Calculated properties

crystal & symmetry & system & functional & remark & result \\
\hline
Cs2CdTe2O6 & R-3m & - & PBEsol & - & formation energy -1.38 eV per atom \\
HfSiC2 & R3m & at the lattice parameters of TiSiC2 & LDA & - & hole mass (harmonic mean over directions) 1.002 m_e \\
SiGe9 & Imm2 & -0.5% biaxial strain in the (100) plane & PBEsol & - & energy relative to the unstrained cell 0.621 meV/atom; mean in-plane stress, positive in tension -0.828 GPa \\
TiSi2O6 & C222 & at p = 4 GPa & PBEsol & without LO-TO splitting & highest zone-center phonon 1192 cm⁻¹ \\
MgAl2 & Fd-3m & +1.5% biaxial strain in the (001) plane, other dimensions held & MACE-MPA-0 (machine-learned potential) & without LO-TO splitting & highest zone-center phonon 278 cm⁻¹ \\
ordered Ge0.5Si0.5O2 & Cmmm & -1.2% uniaxial deformation along [001] & PBEsol & - & energy relative to the unstrained cell 2.067 meV/atom; uniaxial stress, positive in tension -6.244 GPa \\
ordered Hf0.5Zr0.5O2 & P-4m2 & - & optB86b-vdW & without LO-TO splitting & highest zone-center phonon 654 cm⁻¹ \\
CoNiO2 & R-3m & -1.2% isotropic strain within the (0001) plane & PBE & - & density of states within about 0.2 eV of the Fermi level 0.619 states/eV per atom; mean Fermi velocity 1.370 10⁵ m/s; spin polarisation near the Fermi level -99.90 %; largest spin moment on one atom 2.367 μB; energy relative to the unstrained cell 1.597 meV/atom; mean in-plane stress, positive in tension -2.464 GPa \\